Simulation summary

compound & symmetry & system & theory & remark & result \\
\hline
Mo(CH$_{2}$CHCHCH$_{2}$)$_{3}$(ads) → Mo(CH$_{2}$CHCHCH$_{2}$)$_{2}$(CH$_{2}$CHCHCH)(ads) + H(ads) on Mo(110) at a CH$_{2}$CHCHCH$_{2}$ precoverage of 1.7 nm⁻² & - & 1.75 nm² of surface per periodic cell & RPBE//rev-vdW-DF2 & - & forward activation barrier from the adsorbed reactant 0.21 eV \\
splitting of surface-bound HCHO into surface-bound HCO and H on the ruthenium (0001) surface already carrying 1.9 ethylcyclopentadienyl ligands per square nanometer & - & 1.59 nm² of surface per periodic cell & optB88-vdW//rev-vdW-DF2 & the same calculation in rev-vdW-DF2 missed its lab check on clean surfaces' barriers; the clean surface's cell may differ in width & change in transition-state energy from the clean surface, with both energies relative to the gas -0.07 eV \\
surface reaction NH$_{3}$* + O* ⟶ NH$_{2}$* + OH* on the Rh(100) slab & - & - & r2SCAN+rVV10//rev-vdW-DF2 & the same calculation in rev-vdW-DF2 missed its lab check; the barrier may be too low, as DFT didn't follow the whole path & activation energy relative to the separately adsorbed reactants 0.55 eV \\
bare (111)B face of GaAs reconstructed with 2×2 periodicity & - & reaction InCl(g) → InCl* (adsorption of a growth species), cell cross-section 1.66 nm² parallel to the surface & HSE06-D3(BJ)//r2SCAN+rVV10 & not checked against measurements; a bond of the slab itself opens & adsorbate binding energy E$_{b}$ (negative if bound) -1.18 eV \\
nickel monosilicide & Pnma & randomly distributed substitutional Cl on Si sites, 6.2 defects per 100 lattice sites, i.e. 12% of the Si sublattice & r2SCAN on PBEsol geometries & - & density of states at the Fermi level 0.33 states/(eV atom) \\
reaction AlH3(N(CH3)3)* → AlH2(N(CH3)3)* + H* on Al/Co-terminated CoAl(110) precovered with 3.3 PF3 per nm² & - & 0.91 nm² of surface per periodic cell & r2SCAN+rVV10//rev-vdW-DF2 & the same calculation in rev-vdW-DF2 missed its lab check on clean surfaces' barriers; the slab's lower magnetic state isn't used & forward activation barrier from the adsorbed reactant 0.03 eV; transition-state level on the energy profile, with the gas-phase reactant as zero -3.88 eV; change in transition-state energy from the clean surface, with both energies relative to the gas -0.01 eV \\
Q³ α-cristobalite SiO$_{2}$(101) surface (4.9 SiOH nm⁻²) & - & band of the Si-O stretch of O bonded to Hf and Si (mixed with the Hf-O stretch of O bonded to Hf and Si; one mode per cell) at the reacting site before the step O-HfCl3* + H2 → O-HfHCl2* + HCl (earlier: HfCl4 binds at O-H and loses Cl as HCl), cell covering 1.6 square nanometres & HSE06-D3(BJ) & not checked against measurements & IR band intensity per simulation cell (electric field along the surface normal) 330 km/mol \\
Zn2SnO4 (P4122) with F on 3.12% of the O sites (1.5×10²¹ cm⁻³) & - & periodic array of neutral dopants, site beside 3 Zn and 1 Sn, at the undoped r2SCAN lattice, site symmetry 1, no spin-orbit coupling & LAK on r2SCAN geometries & not checked against measurements; another form is close in energy, and other methods may prefer it & electron–dopant scattering potential (rms matrix element × cell volume) for states 0.81 Å⁻¹ apart and 1.69 eV from the band edge 15 eV Å³ \\
clean 4H-SiC (11$\bar{2}$0) & - & Si atom (bonded to 3 C and N) of intact adsorbed SiMe3(NMe2), surface coverage 0.93 nm⁻² & HSE06 ΔSCF on r2SCAN+rVV10 geometries & not checked against measurements; at best metastable, as a reacted form is lower & Si 2p3/2 XPS chemical shift vs. Si bonded to N and 3 C in gas-phase DMATMS 0.93 eV \\
otherwise H-covered InN(0001) & - & reaction NH3(g) + C2H5* → NH2* + C2H6(g) (exchange with a surface group; the molecule's H atom bonds to the surface group's C atom, and the rest of the molecule stays on the surface) at a surface In atom, H on three top atoms in four, a neighbouring In bears H, 1.30 nm² cell & HSE06-D3(BJ)//r2SCAN+rVV10 & not checked against measurements & adsorption energy of the reactant before it reacts (negative values mean binding) -1.60 eV; reaction energy from separated reactants to separated products -0.66 eV; product-complex energy relative to the separated reactants (products adsorbed, not yet desorbed) -0.60 eV \\
free-standing single-layer hexagonal BN & - & one impact of a neutral 25 eV Ar atom, incident along the normal, aimed at a point 0.1 Å from the highest B atom, on a line that passes 0.10 Å from B at the top and 1.38 Å from N at the top, slab at 0 K & r2SCAN molecular dynamics & not checked against measurements; one trajectory, not a mean & number of target bonds broken and not re-formed 0.00 \\
SiCl adsorbed on the Si-terminated Mo$_{3}$Si(110) surface pre-covered by 14.8 F nm⁻² & - & 1.35 nm² of surface per periodic cell & rev-vdW-DF2 & this method missed its lab check on clean surfaces; the surface itself rearranges; the layer rearranges into a higher form than its reference, and a lower one may exist; the layer has a lower arrangement that the search missed; may include a further rebuilding of the surface & reaction energy to form it from the gases SiH$_{4}$, HCl and H$_{2}$ -0.69 eV \\
3R-moly disulfide & R3m & calcium at the molybdenum position (Ca$_{\mathrm{Mo}}$) & r2SCAN+rVV10 & - & net atomic charge of Ca from Bader analysis, defect charge state 0 1.34 e; net atomic charge of Ca from Bader analysis, defect charge state -1 1.32 e; net atomic charge of Ca from Bader analysis, defect charge state -2 1.31 e \\
elemental silicon & - & gold on a lattice site adjacent to selenium on a lattice site (Au$_{\mathrm{Si}}$–Se$_{\mathrm{Si}}$), N↑ − N↓ equivalent to 1 μB at q = 0 and 0 μB at q = -1 & DD-r2SCAN & from an extrapolated curve; such barriers missed their lab check, and real ones can be far lower & classical barrier for electron capture at charge state 0 (configuration-coordinate diagram) 0.00 eV; height of the crossing point above the initial-state minimum in the configuration coordinate diagram, hole capture at q = -1 1.16 eV \\
alpha-aluminum(III) oxide & R$\bar{3}$c & carbon at the oxygen position adjacent to yttrium at the aluminum position (C$_{\mathrm{O}}$–Y$_{\mathrm{Al}}$), charge +3, spin 1/2, about C1 symmetry, nucleus: Y with 9 O at 2.01 to 3.01 Å and 1 C at 2.31 Å, part of the defect, 2.31 Å from the atom with the most spin & PBEsol on HSE06 geometries & - & N↑ − N↓ in the atom's Voronoi cell 0.042 electrons \\
gallium mononitride & - & manganese at the gallium position adjacent to beryllium at an interstitial site (Mn$_{\mathrm{Ga}}$–Be$_{\mathrm{i}}$), charge +2, Cs symmetry, local vibrational mode: the 6th highest of 7, in a phonon gap & r2SCAN & - & fractional contribution to the mode's kinetic energy from the larger contributor of 2 nitrogen atoms 1.68 Å from the defect's beryllium 0.30; KE(N)/KE(mode) for N at 1.68 Å from defect Be (lower ratio of 2 such atoms) 0.26; proportion of the vibrational mode's kinetic energy localised on the beryllium of the defect 0.15; greater of the fractional contributions to the mode kinetic energy from the 2 Ga neighbours 2.27 Å away from the Be of the defect 0.05; lesser of the fractional contributions to the mode kinetic energy from the 2 Ga neighbours 2.27 Å away from the Be of the defect 0.04; modal KE fraction (N neighbour, 1.64 Å from defect Be) 0.02 \\
antipolar orthorhombic (Pbca) ZrO2 with S on 6.25% of the anion sites & - & supercell of Zr$_{32}$O$_{60}$S$_{4}$, σ$_{ij}$ = 0 for all components & r2SCAN+rVV10 & not checked against measurements & total energy relative to the ferroelectric orthorhombic phase (Pca21) -26.7 meV per formula unit \\
uncoated hexagonal La$_{2}$O$_{3}$ (0001) & - & ordered monolayer of the sulfonic acid C10H5F17O3S (R-SO3H → RSO3* + H*, R = 1H,1H,2H,2H-perfluorodecyl, H* on a surface anion), packing density 2.49 molecules/nm², 1 per supercell & optB88-vdW on rev-vdW-DF2 geometries & not checked against measurements; includes a rearrangement of the surface & reaction energy per molecule relative to the uncoated surface and gas-phase molecules (negative = favorable) -3.79 eV \\
sublimation 2 Pr(C2H12B2N)3(s) → Pr2B12C12H72N6(g) (C2H12B2N has SMILES [BH3-][N+]([BH3-])(C)C) & - & 1D chain structure, P21/c, 4 f.u. per primitive cell & rev-vdW-DF2 & this method missed its lab check on differences between like compounds; probably too high, as the crystal has no thermal expansion or disorder & Δ$_{sub}$S at 298 K and 1 bar 262 J/(mol K) \\
NH$_{2}$ on non-hydrogen-terminated diamond(100)(2×1) with symmetric dimer rows & - & intact molecule, surface coverage 0.99 nm^-2 & rev-vdW-DF2//r2SCAN+rVV10 & the same calculation in r2SCAN+rVV10 missed its lab check & E$_{ad}$ (negative values indicate attraction to the surface) -3.56 eV \\
diffusion of the pair of substitutional Ag and a vacancy on Ni sites along the Σ5 (310)[001] symmetric tilt grain boundary in CsCl-type NiAl & - & - & PBEsol & not checked against measurements & segregation energy of the defect from the NiAl lattice interior (negative = trapped at the boundary) -1.49 eV \\
clean NiO(100) & - & etch step *OH + *OH → *O + H2O(g) (H2O forming from OH and a neighbouring OH; once the site has reacted with 2 HF), simulation cell with a 1.38 nm² cross-section parallel to the surface & r2SCAN+rVV10 & not checked against measurements; no Hubbard U; other bonds change too; the initial surface may have a lower form; the reference surface relaxed to a lower form & ΔE to separated products, best site found 1.05 eV \\
PtSSe stacked AbC AcB on a SnS$_{2}$ layer, its Se side down and S side up (Se-Pt-S) & - & stacking notation starts at the bottom, capitals mark anions, common in-plane lattice imposed on the layers & rev-vdW-DF2 & not checked against measurements & vacuum-aligned VBM (upper-side vacuum) -6.542 eV; conduction-band minimum (CBM) measured from the upper-surface vacuum level -6.041 eV \\
antipolar orthorhombic Pbca ZrO$_{2}$ with an indium cation fraction of 6.25% and a compensating oxygen-vacancy concentration of 1.56% of O sites & - & lattice-matched to the polar phase's (001) plane under -2% biaxial strain, own minimum-energy orientation, cation disorder from a single Zr$_{30}$In$_{2}$O$_{63}$ SQS & PBEsol & not checked against measurements & smallest pseudocubic lattice constant 4.959 Å; intermediate edge length of the pseudocubic cell 5.152 Å; largest of the three pseudocubic cell lengths 5.260 Å \\
amorphous In-Ga-Zn-O (In:Ga:Zn = 10:1:1) & - & O atom (neighbours In at 2.05 Å (which has 5 O), In at 2.15 Å (6 O), In at 2.22 Å (6 O); 2.71 Å from the defect) at interstitial H (charge -1; as H on metal; nearest metals In at 1.8 Å, Zn at 2.2 Å, In at 2.8 Å, In at 3.2 Å and In at 3.2 Å) & LAK on r2SCAN geometries & such values missed their lab check; a learned potential made the glass; usually not the lowest form at this charge; includes a lasting rearrangement of the glass & nuclear quadrupole coupling constant C_Q of ¹⁷O 4.88 MHz; quadrupole asymmetry parameter η 0.82 \\
amorphous Ga-Zn oxide (Ga:Zn = 1:2) & - & O atom (neighbours Ga at 1.83 Å (which has 4 O), Zn at 2.03 Å (4 O), Zn at 2.03 Å (4 O), Zn at 2.11 Å (5 O)), defect-free, quenched sample 3, 1 eV broadening, energy scale calibrated to ZnO's measured peak & r2SCAN with half a core hole & not checked against measurements; a learned potential made the glass & O K-edge absorption cross section at the 1st of 2 peaks 1.27 Mb; X-ray absorption cross-section σ at the 2nd of 2 O K-edge peaks 0.60 Mb \\
β-Si$_{3}$N$_{4}$(0001) (6.0 OH/nm², 6.0 NH/nm²) & - & C atom (bonded to 3 H and Ga; one of 3 alike) of intact adsorbed GaMe3, surface coverage 0.67 nm⁻² & r2SCAN ΔSCF on r2SCAN+rVV10 geometries & its lab check passed, but had no case like this; the surface is metastable, as it has a lower form & C 1s core-level binding energy (CLBE, from the surface's pre-adsorption vacuum level, aligned to one measured peak) 288.80 eV \\
amorphous SiOCN with 11% H (modelled as Si40O40N18C10H14) & - & reaction Si-C + HBr → Si-Br + H-C of one molecule with one Si-C bond, at one 1.86 Å bond picked as typical, with the attacked Si bonded to 2 O, 1 N and 1 C, and the leaving C to 2 H and 2 Si at angles of 109°, 110° and 112° to the bond & rev-vdW-DF2 on r2SCAN+rVV10 geometries & not checked against measurements; the glass is a bond-switching model & energy of the pre-reaction complex relative to the gas-phase molecule and the bare glass -0.60 eV \\
cobalt disilicide & Fm$\bar{3}$m & cadmium at the cobalt position (Cd$_{\mathrm{Co}}$) & optB86b-vdW on r2SCAN geometries & not checked against measurements & heat of solution of cadmium (references: bulk Cd and bulk Co) 3.89 eV \\
reaction Zr(CH2)* → Zr* + CH2* on Al-terminated D023-ZrAl3(110) & - & - & RPBE//rev-vdW-DF2 & - & forward activation barrier from the adsorbed reactant 0.82 eV \\
magnesium aluminium oxide & Fd$\bar{3}$m & cleavage along the (111) plane, spinel structure, cut between atomic planes 0.58 Å apart, Mg outermost on one side and Al on the other & PBEsol on rescaled r2SCAN geometries & not checked against measurements; may depend on the slab's thickness & unrelaxed cleavage energy (total for both faces) 6.59 J/m2 \\
cubic Sc2O3 & Ia-3 & Al on Sc's site next to F on O's site, charge +1, on the Sc site with 6 O at 2.12 Å, atom: Al with 5 O at 1.85 to 1.94 Å and 1 F at 2.29 Å, part of the defect & PBEsol ΔSCF on r2SCAN geometries & such values missed their lab check, which had only other elements & Al 2p XPS chemical shift vs. Al on the Sc site (q = 0) 0.39 eV \\